{"compound": "NH-precovered Ir(111) (5.8 NH per nm²) with adsorbed IrF₆", "system": "1.03 nm² of surface per periodic cell", "method": "rev-vdW-DF2", "remark": "this method missed its lab check on clean surfaces; the layer rearranges into a higher form than its reference, and a lower one may exist", "adsorption energy E_ads (negative = bound) [eV]": -3.28, "coverage-induced change in adsorption energy from the clean surface (positive if weaker) [eV]": -0.94}
{"compound": "Al(tBu)3 adsorbed on hydroxylated α-Al2O3(0001), with 15.3 bridging OH per nm²", "system": "intact molecule, surface coverage 0.73 nm^-2", "method": "RPBE-D3//r2SCAN+rVV10", "remark": "not checked against measurements; a bond of the surface opens", "adsorption energy (negative if bound) [eV]": -0.85}
{"compound": "MoO₂Cl₂(ads) on bare monoclinic-phase HfO₂(001)", "system": "intact molecule, surface coverage 0.95 nm^-2", "method": "RPA+rSE@PBEsol//r2SCAN+rVV10", "remark": "not checked against measurements; partly dissociated, with a bond stretched by over 18%; the surface is metastable, as it has a lower form; at best metastable, as a reacted form is lower in r2SCAN+rVV10; a bond of the surface opens", "adsorption energy (negative if bound) [eV]": -3.95}
{"compound": "adsorbed S atom on the bare (110) surface of RuAl", "system": "areal density of adsorbates: 1.00 nm⁻²", "method": "RPBE", "remark": "the same calculation in r2SCAN+rVV10 missed its lab check", "adsorption energy (negative if bound) [eV]": -4.84}
{"compound": "surface-bound cyclo-CH₂CH₂CH₂CHCH on Si-terminated, (210)-oriented TiSi (unit cell with b < c < a)", "method": "rev-vdW-DF2", "remark": "this method missed its lab check", "adsorption energy E_ads (negative = bound) [eV]": -0.85, "formation energy referenced to gas-phase CH₄ and H₂ [eV]": 3.96}
{"compound": "CF2 adsorbed on bare In0.5Ga0.5As(110)", "system": "coverage 0.69 per nm², intact", "method": "ωB97M-V//r2SCAN+rVV10", "remark": "the same calculation in r2SCAN+rVV10 missed its lab check; the alloy is an ordered stand-in; a bond of the surface opens", "adsorption energy (negative if bound) [eV]": -1.31}
{"compound": "MoCl5 adsorbed on Si(100)-(2×1), with one H on each dimer atom", "system": "coverage 0.85 per nm², intact", "method": "rev-vdW-DF2//r2SCAN+rVV10", "remark": "not checked against measurements; the gap nearly closes, so it's sensitive to the cell and method", "adsorption energy (negative if bound) [eV]": -0.72}
{"compound": "SiBr₃CH₃ on the Si-terminated (111) surface of C54-phase TiSi₂", "method": "RPBE//rev-vdW-DF2", "remark": "the same calculation in rev-vdW-DF2 missed its lab check", "adsorption energy E_ads (negative = bound) [eV]": 0.26, "formation energy relative to CH₄(g), SiH₄(g), HBr(g) and H₂(g) [eV]": -1.60}
{"compound": "pyridine adsorbed on bare α-quartz SiO2(0001), closed by siloxane bridges", "system": "intact molecule, surface coverage 0.70 nm^-2", "method": "r2SCAN+rVV10", "remark": "not checked against measurements", "adsorption energy (negative if bound) [eV]": -0.40}
{"compound": "SiMe3(NMe2) adsorbed on hydroxylated monoclinic ZrO2(-111), with 4.5 bridging OH per nm²", "system": "intact molecule, surface coverage 0.75 nm^-2", "method": "RPA@PBEsol//r2SCAN+rVV10", "remark": "not checked against measurements; a bond of the surface opens", "adsorption energy (negative if bound) [eV]": -0.70}
{"compound": "O₂ adsorbed at the bare (010) face of β-Ga₂O₃", "system": "intact molecule, surface coverage 0.73 nm^-2", "method": "RPBE-D3//r2SCAN+rVV10", "remark": "not checked against measurements; its spin isn't that in which it was relaxed; the gap nearly closes, so it's sensitive to the cell and method; the surface is metastable, as it has a lower form", "adsorption energy (negative if bound) [eV]": -0.19}
{"compound": "SiMe3(NHSiMe3) adsorbed on bare TiN(100)", "system": "intact molecule, surface coverage 0.86 nm^-2", "method": "rev-vdW-DF2", "remark": "the same calculation in r2SCAN+rVV10 missed its lab check", "adsorption energy (negative if bound) [eV]": -0.78}
{"compound": "adsorbed N₂H₄ on Ru(0001) with preadsorbed O at 9.8 atoms/nm²", "system": "1.02 nm² of surface per periodic cell", "method": "r2SCAN+rVV10//rev-vdW-DF2", "remark": "the same calculation in rev-vdW-DF2 missed its lab check on clean surfaces", "adsorption energy E_ads (negative = bound) [eV]": -2.27, "coverage-induced change in adsorption energy from the clean surface (positive if weaker) [eV]": -0.36}
{"compound": "AlMe3 adsorbed on Si0.5Ge0.5(100), with OH on each dimer's Si and H on its Ge, on alternate sides of the row", "system": "intact molecule, surface coverage 0.82 nm^-2", "method": "r2SCAN+rVV10", "remark": "not checked against measurements; one random arrangement of the alloy; counts from the monomer, though the vapour can be largely dimers; at best metastable, as a reacted form is lower in r2SCAN+rVV10", "adsorption energy (negative if bound) [eV]": -1.42}
{"compound": "(CH3)3CNH2 adsorbed on Si-terminated Mo5Si3(110)", "method": "rev-vdW-DF2", "remark": "this method missed its lab check", "adsorption energy E_ads (negative = bound) [eV]": -1.04, "reaction energy to form it from the gases CH₄, NH₃ and H₂ [eV]": 1.56}
{"compound": "SiCl₄ on the rutile SnO₂(110) facet, hydroxylated with 4.7 terminal and 4.7 bridging OH per nm²", "system": "intact molecule, surface coverage 0.78 nm^-2", "method": "HSE06-D3//r2SCAN+rVV10", "remark": "not checked against measurements; depends on the slab's thickness", "adsorption energy (negative if bound) [eV]": -0.56}
{"compound": "H₂ on Ni/Si-terminated NiSi(111) in the presence of preadsorbed hydrogen (5.2 × 10¹⁴ atoms/cm²)", "system": "1.16 nm² of surface per periodic cell", "method": "rev-vdW-DF2", "remark": "this method missed its lab check on clean surfaces; the search may have missed a lower arrangement of the layer", "adsorption energy E_ads (negative = bound) [eV]": -0.08}
{"compound": "AlMe2Cl adsorbed on Ge(100)-(2×1), with one OH and one H on each dimer, and every OH on the same side of the row", "system": "intact molecule, surface coverage 0.78 nm^-2", "method": "RPBE-D3//r2SCAN+rVV10", "remark": "not checked against measurements; counts from the monomer, though the vapour can be largely dimers", "adsorption energy (negative if bound) [eV]": -1.60}
{"compound": "CH3CCH adsorbed on Si-terminated IrSi(011) (axes b < a < c)", "method": "optB88-vdW//rev-vdW-DF2", "remark": "the same calculation in rev-vdW-DF2 missed its lab check", "adsorption energy E_ads (negative = bound) [eV]": -1.98, "formation energy referenced to gas-phase CH₄ and H₂ [eV]": 2.79}
{"compound": "SiMe3(NMe2) adsorbed on bare anatase TiO2(101)", "system": "intact molecule, surface coverage 0.86 nm^-2", "method": "RPA+rSE@PBEsol//r2SCAN+rVV10", "remark": "not checked against measurements", "adsorption energy (negative if bound) [eV]": -1.50}
{"compound": "C₂H₄ on Mo/N-terminated β-Mo₂N(001)", "method": "r2SCAN+rVV10//rev-vdW-DF2", "remark": "the same calculation in rev-vdW-DF2 missed its lab check", "adsorption energy E_ads (negative = bound) [eV]": -1.69, "formation energy referenced to gas-phase CH₄ and H₂ [eV]": 0.93}
{"compound": "atomic F adsorbed on bare diamond(100), with symmetric dimers (2×1)", "system": "areal density of adsorbates: 0.99 nm⁻²", "method": "r2SCAN+rVV10", "remark": "this method missed its lab check", "adsorption energy (negative if bound) [eV]": -4.66, "adsorption energy with respect to 1/2 F₂(g) [eV]": -3.80}
{"compound": "H2O adsorbed on β-Si3N4(0001) with 6.0 NH2 and 6.0 NH per nm²", "system": "coverage 0.67 per nm², intact", "method": "CCSD(T)-corrected RPA+rSE//r2SCAN+rVV10", "remark": "not checked against measurements", "adsorption energy (negative if bound) [eV]": -0.43}
{"compound": "MoCl₅ adsorbed on Si-terminated Mo₃Si(110) precovered with 5.2 I per nm²", "system": "1.35 nm² of surface per periodic cell", "method": "optB88-vdW//rev-vdW-DF2", "remark": "the same calculation in rev-vdW-DF2 missed its lab check on clean surfaces; an adsorbed state may be short-lived", "adsorption energy E_ads (negative = bound) [eV]": -1.86}
{"compound": "SiF₂ adsorbed on the Si-terminated (112) surface of tetragonal WSi₂", "method": "RPBE//rev-vdW-DF2", "remark": "the same calculation in rev-vdW-DF2 missed its lab check", "adsorption energy E_ads (negative = bound) [eV]": -1.39, "reaction energy to form it from the gases HF, SiH₄ and H₂ [eV]": -2.28}
{"compound": "adsorbed H atom on the bare (111) surface of silver", "system": "areal density of adsorbates: 0.87 nm⁻²", "method": "vdW-DF2", "remark": "the same calculation in r2SCAN+rVV10 missed its lab check", "adsorption energy (negative if bound) [eV]": -2.00, "adsorption energy with respect to 1/2 H₂(g) [eV]": 0.45}
{"compound": "PF₅ on clean Cu(111)", "system": "intact molecule, surface coverage 1.14 nm^-2", "method": "rev-vdW-DF2", "remark": "the same calculation in r2SCAN+rVV10 missed its lab check", "adsorption energy (negative if bound) [eV]": -0.18}
{"compound": "NH₂ on clean Ti(0001)", "system": "intact molecule, surface coverage 0.84 nm^-2", "method": "vdW-DF2", "remark": "the same calculation in r2SCAN+rVV10 missed its lab check; at best metastable, as a reacted form is lower in r2SCAN+rVV10", "adsorption energy (negative if bound) [eV]": -3.90}
{"compound": "H₂ adsorbate on a substrate-free WSe₂ monolayer", "system": "intact molecule, surface coverage 0.66 nm^-2", "method": "RPBE-D3//r2SCAN+rVV10", "remark": "not checked against measurements", "adsorption energy (negative if bound) [eV]": -0.06}
{"compound": "CH₃-precovered Mo(110) (7.1 CH₃ per nm²) with adsorbed MoCl₄", "system": "1.12 nm² of surface per periodic cell", "method": "optB88-vdW//rev-vdW-DF2", "remark": "the same calculation in rev-vdW-DF2 missed its lab check on clean surfaces", "adsorption energy E_ads (negative = bound) [eV]": -2.15}
{"compound": "HfCl4 adsorbed on bare MgO(100)", "system": "coverage 0.71 per nm², intact", "method": "r2SCAN+rVV10", "remark": "not checked against measurements; a bond of the surface opens", "adsorption energy (negative if bound) [eV]": -2.46}
{"compound": "adsorbed cyclo-CH₂CH₂CH₂CH₂CH₂CH₂ on the (111) surface of rhodium", "method": "optB88-vdW//rev-vdW-DF2", "remark": "the same calculation in rev-vdW-DF2 missed its lab check", "adsorption energy E_ads (negative = bound) [eV]": -0.83, "formation energy referenced to gas-phase CH₄ and H₂ [eV]": 3.00}